Simulation summary

1. Zr-Ni-Al compound ZrNi9Al2 (P4/mmm): r2SCAN reflectance (450 nm) 56 %, reflectance (550 nm) 63 %, reflectance (633 nm) 67 %, reflectance (650 nm) 67 %